First-principles data

* CuGaTeS(011) surface (I2<sub>1</sub>2<sub>1</sub>2<sub>1</sub>): r2SCAN+rVV10 surface energy 0.54 J m-2
* Dy<sub>2</sub>Si<sub>9</sub>B<sub>36</sub>C (Cm): HSE (remark: 4f levels left out) computed band gap 1.84 eV